DFT results

Crystal & System & Theory & Remark & Result \\
\hline
amorphous InGaZnO_x (In/Ga/Zn molar ratio 1/3/6) & O atom (bonded to 1 In, 1 Ga and 2 Zn; 3.93 Å from the defect) at interstitial H (charge -1; as a hydroxyl; nearest metals Zn at 2.5 Å, Zn at 2.6 Å, In at 2.7 Å, In at 2.8 Å and In at 3.1 Å) & r2SCAN meta-GGA & such values missed their lab check; a learned potential made the glass; metals trap two of the electrons, and in HSE06 such forms are almost never as stable as charge +1 & nuclear quadrupole coupling constant C_Q of ¹⁷O 2.46 MHz; quadrupolar asymmetry 0.81 \\
amorphous InGaZnO_x (In/Ga/Zn molar ratio 2/3/1) & O atom (of a hydroxyl; neighbours Ga at 1.88 Å (which has 4 O), In at 2.22 Å (5 O); H at 0.978 Å; 0.98 Å from the defect) at interstitial H (charge +1; as a hydroxyl; nearest metals Ga at 2.3 Å, Zn at 2.5 Å, In at 2.6 Å, Ga at 3.0 Å and In at 3.2 Å) & LAK on r²SCAN geometries & such values missed their lab check; a learned potential made the glass & nuclear quadrupole coupling constant C_Q of ¹⁷O 7.44 MHz; quadrupolar asymmetry 0.69 \\
amorphous In-Ga mixed oxide with a molar In-to-Ga ratio of 1:5 & O atom (bonded to 1 In and 3 Ga; to 2 In and 2 Ga without the defect; 2.50 Å from the defect) at an O vacancy (charge +2; the missing O was bonded to 1 In and 2 Ga; nearest metals In at 2.3 Å, Ga at 2.5 Å, Ga at 2.9 Å, Ga at 3.1 Å and Ga at 3.3 Å) & r2SCAN meta-GGA & such values missed their lab check; a learned potential made the glass; includes a lasting rearrangement of the glass & nuclear quadrupole coupling constant C_Q of ¹⁷O 1.93 MHz; quadrupolar asymmetry 0.60 \\
amorphous In-Ga mixed oxide with a molar In-to-Ga ratio of 1:2 & O atom (bonded to 1 In and 2 Ga; 2.43 Å from the defect) at an O vacancy holding one H (charge +1; as H on metal; the missing O was bonded to 2 In and 2 Ga; nearest metals Ga at 1.9 Å, In at 2.1 Å, In at 2.3 Å, Ga at 2.5 Å and Ga at 3.7 Å) & r2SCAN meta-GGA & such values missed their lab check; a learned potential made the glass; the structure isn't a minimum in HSE06 & nuclear quadrupole coupling constant C_Q of ¹⁷O 5.17 MHz; quadrupolar asymmetry 0.37 \\
amorphous In-Zn mixed oxide with a molar In-to-Zn ratio of 2:1 & O atom (neighbours Zn at 2.05 Å (which has 4 O), In at 2.10 Å (5 O), In at 2.22 Å (7 O), In at 2.24 Å (5 O); 3.9 Å from the defect) at an O vacancy holding one H (charge +1; as H on metal; the missing O was bonded to 4 In and 1 Zn; nearest metals Zn at 2.1 Å, In at 2.3 Å, In at 2.3 Å, In at 2.5 Å and In at 2.7 Å) & r2SCAN meta-GGA & such values missed their lab check; a learned potential made the glass & nuclear quadrupole coupling constant C_Q of ¹⁷O 0.89 MHz; quadrupolar asymmetry 0.53 \\
amorphous Ga-Zn mixed oxide with a molar Ga-to-Zn ratio of 5:1 & O atom (bonded to 3 Ga at 1.83 to 1.90 Å), defect-free quenched configuration #4 & HSE06 on r²SCAN geometries & such values missed their lab check; a learned potential made the glass & nuclear quadrupole coupling constant C_Q of ¹⁷O 5.81 MHz \\
amorphous form of InGaZnO$_4$ & O atom (bonded to 1 In and 3 Zn; 3.48 Å from the defect) at interstitial H (charge +1; as a hydroxyl; nearest metals Zn at 2.6 Å, In at 2.6 Å, Ga at 2.6 Å, In at 2.7 Å and Zn at 2.8 Å) & LAK on r²SCAN geometries & such values missed their lab check; a learned potential made the glass; includes a lasting rearrangement of the glass & nuclear quadrupole coupling constant C_Q of ¹⁷O -2.14 MHz \\
amorphous Ga-Zn mixed oxide with a molar Ga-to-Zn ratio of 2:1 & O atom (bonded to 2 Ga and 1 Zn; to 2 Ga and 2 Zn without the defect; 2.87 Å from the defect) at an O vacancy (charge +2; the missing O was bonded to 3 Ga; nearest metals Ga at 2.7 Å, Ga at 2.7 Å, Ga at 3.3 Å, Zn at 3.3 Å and Ga at 3.3 Å) & r2SCAN meta-GGA & such values missed their lab check; a learned potential made the glass & nuclear quadrupole coupling constant C_Q of ¹⁷O 4.15 MHz; quadrupolar asymmetry 0.42 \\
amorphous In-Zn mixed oxide with a molar In-to-Zn ratio of 1:1 & O atom (bonded to 1 In and 3 Zn; 3.16 Å from the defect) at interstitial H (charge -1; as H on metal; nearest metals In at 1.8 Å, Zn at 2.6 Å, In at 3.1 Å, Zn at 3.1 Å and Zn at 3.1 Å) & r2SCAN meta-GGA & such values missed their lab check; a learned potential made the glass; usually not the lowest form at this charge & nuclear quadrupole coupling constant C_Q of ¹⁷O -2.68 MHz; quadrupolar asymmetry 0.21 \\
amorphous InGaZnO_x (In/Ga/Zn molar ratio 2/1/3) & O atom (bonded to 2 In and 2 Zn; 2.96 Å from the defect) at interstitial H (charge +1; as a hydroxyl; nearest metals Zn at 2.4 Å, Zn at 2.4 Å, In at 2.5 Å, In at 2.6 Å and In at 2.7 Å) & r2SCAN meta-GGA & such values missed their lab check; a learned potential made the glass & nuclear quadrupole coupling constant C_Q of ¹⁷O 4.00 MHz; quadrupolar asymmetry 0.44 \\
amorphous In-Ga-Zn oxide (In:Ga:Zn = 1:2:1) & O atom (of a hydroxyl; neighbours In at 2.26 Å (which has 6 O), Zn at 2.34 Å (5 O), Zn at 2.42 Å (5 O), In at 2.64 Å (6 O); H at 0.968 Å; 0.97 Å from the defect) at interstitial H (charge -1; as a hydroxyl; nearest metals In at 2.5 Å, Zn at 2.6 Å, In at 2.7 Å, In at 2.7 Å and Zn at 2.8 Å) & LAK on r²SCAN geometries & such values missed their lab check; a learned potential made the glass; it may ionize in a larger cell; metals trap two of the electrons, and in HSE06 such forms are almost never as stable as charge +1; includes a lasting rearrangement of the glass & nuclear quadrupole coupling constant C_Q of ¹⁷O -6.65 MHz; quadrupolar asymmetry 0.40 \\
amorphous In-Ga mixed oxide with a molar In-to-Ga ratio of 2:1 & O atom (bonded to 2 In and 1 Ga; 2.30 Å from the defect) at interstitial H (charge +1; as a hydroxyl; nearest metals In at 2.4 Å, In at 2.4 Å, In at 3.0 Å, Ga at 3.1 Å and Ga at 3.1 Å) & HSE06 on r²SCAN geometries & such values missed their lab check; a learned potential made the glass & nuclear quadrupole coupling constant C_Q of ¹⁷O 6.15 MHz \\
amorphous In-Ga mixed oxide with a molar In-to-Ga ratio of 3:1 & O atom (bonded to 3 In; 3.87 Å from the defect) at an O vacancy (charge +2; the missing O was bonded to 3 In and 1 Ga; nearest metals In at 2.0 Å, In at 2.0 Å, Ga at 2.2 Å, In at 2.6 Å and Ga at 3.7 Å) & r2SCAN meta-GGA & such values missed their lab check; a learned potential made the glass & nuclear quadrupole coupling constant C_Q of ¹⁷O 4.86 MHz; quadrupolar asymmetry 0.44 \\
amorphous In-Ga-Zn oxide (In:Ga:Zn = 1:4:1) & O atom (bonded to 2 Ga and 1 Zn; 2.66 Å from the defect) at interstitial H (charge -1; as H on metal; nearest metals Ga at 1.7 Å, Zn at 1.9 Å, Ga at 2.5 Å, Ga at 2.6 Å and Ga at 3.2 Å) & r2SCAN meta-GGA & such values missed their lab check; a learned potential made the glass; usually not the lowest form at this charge & nuclear quadrupole coupling constant C_Q of ¹⁷O 4.95 MHz; quadrupolar asymmetry 0.42 \\
amorphous InGaZnO_x (In/Ga/Zn molar ratio 5/1/6) & O atom (bonded to 1 In and 2 Zn; to 2 In and 2 Zn without the defect; 3.75 Å from the defect) at interstitial H (charge -1; as a hydroxyl; nearest metals Zn at 2.4 Å, Zn at 2.4 Å, In at 2.6 Å, In at 2.7 Å and Ga at 3.1 Å) & r2SCAN meta-GGA & such values missed their lab check; a learned potential made the glass; it may ionize in a larger cell; metals trap two of the electrons, and in HSE06 such forms are almost never as stable as charge +1 & nuclear quadrupole coupling constant C_Q of ¹⁷O 4.40 MHz; quadrupolar asymmetry 0.45 \\
amorphous InGaZnO_x (In/Ga/Zn molar ratio 3/2/1) & O atom (bonded to 2 In, 1 Ga and 1 Zn; 3.51 Å from the defect) at an O vacancy holding one H (charge -1; as H on metal; the missing O was bonded to 1 In and 2 Ga; nearest metals Ga at 1.8 Å, In at 2.4 Å, Ga at 2.8 Å, In at 3.4 Å and Ga at 3.5 Å) & r2SCAN meta-GGA & such values missed their lab check; a learned potential made the glass; it may ionize in a larger cell; metals trap two of the electrons, and in HSE06 such forms are almost never as stable as charge +1 & nuclear quadrupole coupling constant C_Q of ¹⁷O 2.42 MHz; quadrupolar asymmetry 0.82 \\
amorphous InGaZnO_x (In/Ga/Zn molar ratio 4/1/1) & O atom (bonded to 3 In and 1 Ga; 3.28 Å from the defect) at an O vacancy holding one H (charge -1; as H on metal; the missing O was bonded to 2 In, 1 Ga and 1 Zn; nearest metals In at 1.7 Å, Ga at 1.8 Å, Zn at 2.3 Å, In at 2.5 Å and Zn at 3.8 Å) & LAK on r²SCAN geometries & such values missed their lab check; a learned potential made the glass; metals trap two of the electrons, and in HSE06 such forms are almost never as stable as charge +1 & nuclear quadrupole coupling constant C_Q of ¹⁷O 2.62 MHz \\
amorphous In-Zn oxide (In:Zn = 1:2) & O atom (bonded to 2 In and 2 Zn; 2.83 Å from the defect) (the lower in coupling of 2 such) at an O vacancy holding one H (charge -1; as H on metal; the missing O was bonded to 1 In and 3 Zn; nearest metals Zn at 1.9 Å, Zn at 2.1 Å, In at 2.3 Å, Zn at 2.4 Å and Zn at 2.8 Å) & LAK on r²SCAN geometries & such values missed their lab check; a learned potential made the glass; it may ionize in a larger cell; metals trap two of the electrons, and in HSE06 such forms are almost never as stable as charge +1 & nuclear quadrupole coupling constant C_Q of ¹⁷O -1.51 MHz \\
amorphous In-Ga mixed oxide with a molar In-to-Ga ratio of 1:1 & O atom (bonded to 3 In and 1 Ga; 3.95 Å from the defect) at an O vacancy holding one H (charge +1; as H on metal; the missing O was bonded to 1 In and 2 Ga; nearest metals Ga at 1.9 Å, In at 2.2 Å, Ga at 2.4 Å, Ga at 2.9 Å and Ga at 3.5 Å) & LAK on r²SCAN geometries & such values missed their lab check; a learned potential made the glass & nuclear quadrupole coupling constant C_Q of ¹⁷O -1.54 MHz \\
amorphous InGaZnO_x (In/Ga/Zn molar ratio 10/1/1) & O atom (bonded to 3 In and 1 Ga; 2.52 Å from the defect) at an O vacancy holding two H (charge 0; as two H on metals; the missing O was bonded to 2 In and 1 Ga; nearest metals In at 1.8 Å, In at 2.1 Å, Ga at 2.9 Å, In at 3.2 Å and In at 3.5 Å) & LAK on r²SCAN geometries & such values missed their lab check; a learned potential made the glass & nuclear quadrupole coupling constant C_Q of ¹⁷O -3.10 MHz \\
amorphous InGaZnO_x (In/Ga/Zn molar ratio 2/1/2) & O atom (bonded to 1 Ga and 3 Zn; 3.44 Å from the defect) at interstitial H (charge -1; as a hydroxyl; nearest metals Zn at 2.4 Å, Zn at 2.5 Å, In at 2.7 Å, In at 2.9 Å and In at 3.0 Å) & HSE06 on r²SCAN geometries & such values missed their lab check; a learned potential made the glass; it may ionize in a larger cell; metals trap two of the electrons, and in HSE06 such forms are almost never as stable as charge +1; includes a lasting rearrangement of the glass; the sign means little, as η is near 1 & nuclear quadrupole coupling constant C_Q of ¹⁷O 2.98 MHz \\
amorphous Ga-Zn mixed oxide with a molar Ga-to-Zn ratio of 1:2 & O atom (bonded to 4 Zn; 2.66 Å from the defect) at interstitial H (charge -1; as H on metal; nearest metals Zn at 1.7 Å, Zn at 1.8 Å, Zn at 1.9 Å, Zn at 2.6 Å and Zn at 3.3 Å) & HSE06 on r²SCAN geometries & such values missed their lab check; a learned potential made the glass; usually not the lowest form at this charge & nuclear quadrupole coupling constant C_Q of ¹⁷O 2.64 MHz \\
amorphous Ga-Zn mixed oxide with a molar Ga-to-Zn ratio of 1:5 & O atom (bonded to 4 Zn; 3.28 Å from the defect) at an O vacancy (charge 0; the missing O was bonded to 2 Ga and 1 Zn; nearest metals Ga at 1.5 Å, Ga at 1.5 Å, Zn at 2.1 Å, Zn at 3.0 Å and Zn at 3.4 Å) & r2SCAN meta-GGA & such values missed their lab check; a learned potential made the glass & nuclear quadrupole coupling constant C_Q of ¹⁷O 2.25 MHz; quadrupolar asymmetry 0.22 \\
amorphous In-Zn mixed oxide with a molar In-to-Zn ratio of 5:1 & O atom (bonded to 4 In at 2.05 to 2.32 Å), defect-free quenched configuration #4 & r2SCAN meta-GGA & such values missed their lab check; a learned potential made the glass & nuclear quadrupole coupling constant C_Q of ¹⁷O -2.84 MHz; quadrupolar asymmetry 0.69 \\
amorphous form of Ga$_2$O$_3$ & O atom (bonded to 3 Ga at 1.81 to 1.98 Å), defect-free quenched configuration #5 & r2SCAN meta-GGA & such values missed their lab check; a learned potential made the glass & nuclear quadrupole coupling constant C_Q of ¹⁷O 5.83 MHz; quadrupolar asymmetry 0.43 \\
amorphous InGaZnO_x (In/Ga/Zn molar ratio 3/1/1) & O atom (bonded to 2 In and 2 Zn; 3.38 Å from the defect) at an O vacancy with one H 3.9 Å away (charge -1; as H on metal; the missing O was bonded to 2 In and 1 Zn; the metals nearest to the vacant site are Ga at 1.1 Å, Zn at 1.8 Å, Zn at 2.0 Å, In at 3.3 Å and Zn at 3.4 Å) & HSE06 on r²SCAN geometries & such values missed their lab check; a learned potential made the glass; it may ionize in a larger cell; metals trap two of the electrons, and in HSE06 such forms are almost never as stable as charge +1 & nuclear quadrupole coupling constant C_Q of ¹⁷O 2.73 MHz \\